First-principles data

We ran HSE06 (partly with r2SCAN force constants) + T-matrix on S_Si in diamond cubic elemental silicon (neutral) (remark: not checked against measurements; rough, as its electronic state depends on the k-points; the force constants are rough) and found that its lowest phonon scattering resonance frequency (sharp or broad) from phase-shift analysis is 2.7 THz.

We ran PBEsol ΔSCF on r2SCAN+rVV10 geometries on a surface Ti atom (bonded to 5 O, and to O of the adsorbate; 1.7 Å below the adsorbate-free surface's top heavy atom) beside intact adsorbed MoO2Cl2 on hydroxylated (001) face of anatase-phase TiO2 bearing 4.7 terminal OH groups per square nanometer (coverage 0.78 per nm²) (remark: its lab check passed, but had no case like this; the real surface's full reconstruction is left out; its calibration, in a metal, may not carry over; less sure for a transition metal in a compound) and found that its binding energy E_b of the titanium 2p3/2 level with respect to the vacuum level of the surface without adsorbates (calibrated to one measured line) is 463.19 eV.

We ran r²SCAN on grain-boundary diffusion of O in the fcc Cu Σ5 (001) twist boundary (remark: this method missed its lab check) and found that its E_segr vs the solute in its ground-state site in bulk Cu (<0 = bound) is -0.85 eV.

We ran PW6B95-D3(BJ)//ωB97X-D3(BJ) on the gas-phase protolysis MoOCl3 + N2H4 → MoO(NH2NH)Cl2 + HCl (remark: the same calculation in ωB97M-V missed its lab check on activation energies) and found that its ΔH‡(298 K) relative to separated reactants on the doublet surface is -23.8 kJ/mol.

We ran DD-PBE0 on HSE06 geometries on the Cl_O–La_Zr pair in monoclinic zirconium oxide in #14 (charge -1, spin 1/2, on the O site with 3 Zr at a mean 2.09 Å, about C1 symmetry, nucleus: Zr with 6 O at 2.05 to 2.30 Å and 1 Cl at 2.49 Å, with the most spin) (remark: not checked against measurements; the sign means little, as η is near 1) and found that its C_Q(⁹¹Zr) is 37.8 MHz.

When a (100)-oriented surface of tetragonal titanium trialuminide (TiAl3) in #139 (D022 structure, 15.3 Å slab, relaxed in the 1×1 cell, cut between atomic planes 1.91 Å apart, with Ti and Al outermost on both sides, for the Ti atom 0.02 Å below the outermost atom) is calculated with r²SCAN (remark: r2SCAN probably overstates the clean faces' magnetism), the outward relaxation relative to the bulk-terminated position is 0.01 Å, the lateral displacement relative to the bulk-terminated position is 0.00 Å, the QTAIM atomic charge is 0.88 e and the shortest titanium-aluminum distance is 2.69 Å.

When the C_O–Y_Hf pair in monoclinic hafnium dioxide (charge 0, spin 1/2, on the O site with 3 Hf at a mean 2.08 Å, about C1 symmetry, nucleus: O with 3 Hf at 2.04 to 2.13 Å, 2.71 Å from the atom with the most spin) is calculated with r2SCAN on HSE06 geometries (remark: the sign means little, as η is near 1), the eQV_zz/h at the ¹⁷O nucleus is -0.61 MHz.

We ran HSE06 on the O_P–Va_Ga pair in 3C-gallium(III) phosphide (charge 0, spin 1, about C3v symmetry, nucleus: Ga with 4 P at 2.36 to 2.37 Å, 4.6 Å from the atom with the most spin, mean of 6 alike) and found that its integrated spin magnetization in the atom's Voronoi volume is -0.001 electrons, its s-orbital spin population in the atom's PAW sphere is -0.001 electrons, its p-projected spin magnetization within the atom's PAW sphere is -0.002 electrons and its N_d↑ − N_d↓ in the atom's PAW sphere is 0.001 electrons.

We ran rev-vdW-DF2 on the surface reaction CH3CH2I* → C2H5* + I* over Mo(110) in the presence of 2.3 adsorbed acac groups per nm² (1.75 nm² cell, acac: acetylacetonate) (remark: not checked against measurements; the layer rearranges into a higher form than its reference, and a lower one may exist; the layer has a lower arrangement that the search missed) and found that its energy change of the surface reaction, each species adsorbed on its own is -2.06 eV.

We ran r²SCAN on an O atom (bonded to 3 In and 1 Zn; 2.88 Å from the defect) at interstitial H (charge -1; as a hydroxyl; nearest metals In at 2.5 Å, In at 2.5 Å, In at 2.7 Å, Zn at 2.8 Å and In at 2.9 Å) in a-In-Zn-O (cation ratio In:Zn = 1:1) (remark: such values missed their lab check; a learned potential made the glass; it may ionize in a larger cell; metals trap two of the electrons, and in HSE06 such forms are almost never as stable as charge +1; the sign means little, as η is near 1) and found that its ¹⁷O C_Q is 3.50 MHz and its EFG tensor asymmetry is 0.98.

We ran LDA on anatase-phase TiO2 with 1 Ti replaced by La and 1 O replaced by Cl in a cell of 16 formula units (lowest arrangement found, stress-free, space group P1, the ideal anatase cell's axes a ≤ b) (remark: the same calculation in PBEsol on the r2SCAN+rVV10 structure missed its lab check) and found that its electronic dielectric constant along a is 6.40, its optical dielectric constant along the b axis is 6.37 and its ε^∞_cc is 5.82.

When gaseous CdMe (name: methylcadmium) is calculated with binary-encounter-Bethe (BEB) theory on Hartree-Fock orbitals with an ωB97M-V threshold (remark: this method missed its lab check), the maximum total EI cross section is 7.88 Å².

We ran r²SCAN on a Ga atom (bonded to 5 O; to 6 O without the defect; 2.43 Å from the defect) at an O vacancy (charge +2; the missing O was bonded to 3 Ga; nearest metals Ga at 2.4 Å, Ga at 2.7 Å, Ga at 2.9 Å, Ga at 3.3 Å and Ga at 3.5 Å) in amorphous In-Ga-Zn-O (In:Ga:Zn = 1:4:1) (remark: such values missed their lab check; a learned potential made the glass) and found that its nuclear quadrupole coupling constant C_Q of ⁷¹Ga is 18.8 MHz and its EFG tensor asymmetry is 0.36.

When 3C-SiC:Mg (F-43m, [Mg] = 1.5×10²¹ cm⁻³, 3.12% of C sites) (periodic array of neutral dopants, at the undoped r2SCAN lattice, second-lowest competing form, site symmetry -43m) is calculated with r²SCAN (remark: not checked against measurements), the total-energy difference from the preferred dopant configuration with site point group 3m is 1.09 eV, the mean bond distance between the magnesium atom and its first neighbours is 2.297 Å, the magnitude of the Mg off-centring from the lattice site is 0.00 Å and the magnetic moment per impurity atom is 2.28 μB.

When the etch step Br(g) → Br (on the site's own Ge), with none of the surface's bonds parted (the first reaction of Br• near the Ge-Ge dimer bond of (*Ge)2(*GeCl)GeCl) on Ge(100)-(2×1), with one Cl on each dimer atom (1.28 nm² cell) is calculated with r2SCAN+rVV10 (remark: not checked against measurements; its electronic state is in doubt; without the halogen atom's spin-orbit coupling), the product energy with respect to the separated reactants is -0.99 eV.

When the GaAs(110) surface carrying 8.9 adsorbed hydrogen atoms per nm², with no adsorbates beforehand (1.35 nm² cell) is calculated with HSE06//r2SCAN+rVV10 (remark: r2SCAN+rVV10 missed its lab check on level shifts), the change in vacuum level on surface modification, aligned to the potential in the slab interior is -0.18 eV.

We ran HSE06 on Br_O in hafnium zirconate (HfZrO4) in #4 (an ordered alloy, on the 2a site with 2 Zr + 1 Hf + 1 O neighbours at a mean 2.21 Å) (remark: the carriers may be the host's own; this method missed its lab check on levels) and found that its emission bandwidth at 300 K for hole capture by a center of charge 0 is 0.58 eV.

When a Hf atom (in a molecule with no bond to the surface; bonded to 3 N and 5 C) of intact adsorbed HfCp(NMe2)3 on clean (100)-oriented MgO surface (coverage 0.71 per nm²) is calculated with HSE06 ΔSCF on r2SCAN+rVV10 geometries (remark: not checked against measurements; less sure for a transition metal in a compound), the shift in Hf 4f7/2 binding energy from that of Hf bound to 3 N and 5 C in tris(dimethylamido)cyclopentadienylhafnium vapour is 0.47 eV.

When a gain peak (mostly the antisymmetric deformation of CH3 bonded to Pt) in the infrared difference spectrum (after less before, reacting groups only, field normal to the surface, 20 cm-1 line width) of the step Pt(MeCp)Me3 → C9H15Pt* + H* (Pt(MeCp)Me3 dissociates at a C-H bond of the ring's methyl) on Ir(111) with 0.25 ML of O in fcc hollows, (2×2) (1.0 nm² cell) is calculated with r2SCAN+rVV10 (remark: not checked against measurements; the product may have lower forms), the height-matched single-line IR intensity gained per simulation cell is 5.8 km/mol.

When H_i in zinc-blende ZnSe in #216 (net spin 1 μB at charge 0 and 0 μB at charge -1) is calculated with r²SCAN (remark: one charge is never the lowest (negative U); one vibration describes it poorly; from an extrapolated curve; such barriers missed their lab check, and real ones can be far lower), the Marcus-theory energy barrier to electron capture, initial charge 0 is 0.01 eV, the ΔE_b for hole capture, q = -1 (classical, from potential energy curves along the configuration coordinate) is 0.02 eV and the non-radiative hole-capture barrier by Marcus theory, starting from charge state -1 is 0.00 eV.

We ran harmonic transition-state theory on optB88-vdW//rev-vdW-DF2 on Al(CH3)2Cl* dissociation to Al(CH3)2* + Cl* on the Al/Ni termination of NiAl(110), Cp-precovered at 3.7 nm⁻² (1.64 nm² cell) (remark: the same calculation in rev-vdW-DF2 missed its lab check on clean surfaces' barriers; only an estimate, as no saddle converged; may be too fast, as any rise to the separated fragments isn't counted) and found that its log10 k_fwd (s⁻¹) at 200 °C is 2.6, its log10 k_fwd (s⁻¹) at 300 °C is 4.3, its log10 k_fwd (s⁻¹) at 400 °C is 5.5 and its log10 of the probability of reaction per impinging gas molecule at 300 °C, provided the layer does not block it is -6.1.

We ran HSE06 on an O vacancy (charge +1; the missing O was bonded to 3 Ga; nearest metals Ga at 1.6 Å, Ga at 2.1 Å, Ga at 2.2 Å, Ga at 3.1 Å and Zn at 3.3 Å) in a-Ga-Zn-O (cation ratio Ga:Zn = 2:1) (remark: not checked against measurements; a learned potential made the glass) and found that its E(q) − [E(q+1) + E(q−1)]/2 (positive means charge state q is never stable) is 1.09 eV.

When Ti on Ga's site next to interstitial O in beta-Ga2O3 in C2/m (charge 0, spin 1/2, on the Ga site with 6 O at a mean 2.00 Å, about C1 symmetry, nucleus: Ti with 7 O at 1.92 to 2.22 Å, part of the defect, 1.93 Å from the atom with the most spin) is calculated with r2SCAN on HSE06 geometries (remark: this charge is never the stable one), the integrated spin magnetization in the atom's Voronoi volume is -0.022 electrons.

When interstitial H near the interface of amorphous Al2O3 on amorphous Si3N4 (0.5 Å into the amorphous Al2O3 from interface 2, bonded to 1 O at charge +1, bonded to 2 Al at charge -1, Fermi level at the VBM of amorphous Si3N4, against H2 molecules) is calculated with HSE06 (remark: one site in one model; its depth differs with its charge; not checked against measurements), the defect formation energy E_f for q = +1 is -0.89 eV and the defect formation energy E_f for q = -1 is 2.72 eV.

When an In atom (bonded to 6 O at 2.19 to 2.37 Å) in a-In-Ga-O (cation ratio In:Ga = 3:1) (defect-free, quenched sample 6) is calculated with LAK on r2SCAN geometries (remark: such values missed their lab check, which had only other elements; a learned potential made the glass), the ¹¹⁵In NQCC (C_Q) is 170 MHz.

We ran r²SCAN on an O atom (bonded to 3 In; to 3 In and 1 Zn without the defect; 2.25 Å from the defect) at an O vacancy (charge +2; the missing O was bonded to 4 In; nearest metals In at 2.1 Å, In at 2.4 Å, In at 2.4 Å, In at 2.7 Å and In at 3.6 Å) in amorphous In-Ga-Zn oxide (In:Ga:Zn = 10:1:1) (remark: such values missed their lab check; a learned potential made the glass) and found that its ¹⁷O C_Q is 5.03 MHz and its EFG tensor asymmetry is 0.89.

When the reaction Mo((CH3)3CN)2(N(CH3)2)2* → Mo((CH3)3CN)2(N(CH3)2)* + N(CH3)2* on Si-terminated tetragonal MoSi2(112) precovered with 4.8 Cl per nm² (1.65 nm² cell) is calculated with rev-vdW-DF2 (remark: this method missed its lab check on clean surfaces' barriers; the surface itself rearranges; the layer rearranges into a higher form than its reference, and a lower one may exist), the forward barrier E_a,fwd, referenced to the adsorbed reactant is 1.14 eV.

When the reaction As-As + H2 → As-H + H-As of one molecule with one As-As bond in amorphous As2Se3 (at one 2.54 Å bond picked as typical, with the attacked As bonded to 2 Se and 1 As, and the leaving As to 2 Se and 1 As at angles of 86° and 96° to the bond) is calculated with rev-vdW-DF2 on r2SCAN+rVV10 geometries (remark: the same calculation in r2SCAN+rVV10 missed its lab check on reaction energies; a learned potential made the glass), the E(product) − E(empty glass) − E(free molecule) is 0.41 eV.

When an ordered monolayer of the amine C18H39N (R-NH2 → RNH2*, R = octadecyl) on clean Al(111) (4.15 molecules per nm², 2 per cell) is calculated with rev-vdW-DF2 (remark: this kind of calculation missed its lab check), the monolayer thickness (top atom of the uncoated surface to top atom of the molecules, excluding H) is 19.1 Å.

When Si_Y in cubic yttrium(III) oxide in #206 (charge 0, spin 1/2, on the Y site with 6 O at a mean 2.28 Å, about C1 symmetry, nucleus: Si with 4 O at 1.66 to 1.69 Å, part of the defect, 3.77 Å from the atom with the most spin) is calculated with HSE06 (remark: this charge is never the stable one), the integrated spin magnetization in the atom's Voronoi volume is 0.005 electrons, the s-orbital spin population in the atom's PAW sphere is 0.002 electrons and the p-projected spin magnetization within the atom's PAW sphere is 0.002 electrons.

We ran r2SCAN with HSE06 band edges on Co_i in magnesium aluminum oxide spinel in #227 (remark: a lower state may be missing) and found that its zero-phonon line for hole capture in charge state +1 is 3.81 eV, its Franck–Condon relaxation energy on hole trapping by the +1 charge state is 1.19 eV, its mean phonon energy ħω for hole capture at q = +1 is 84 meV, its S (Huang–Rhys, lower bound) for h⁺ capture at q = +1 is 14.2, its classical barrier height E_b for nonradiative h⁺ capture at q = +1 is 1.44 eV and its emission bandwidth at 300 K for hole capture by a center of charge +1 is 0.78 eV.

We ran r2SCAN+rVV10 on Li on free-standing pristine 1L 1H-MoS2 under +6% biaxial strain (tensile) (at the transition state for passing through) and found that its structural deformation energy of the sheet is 2.06 eV.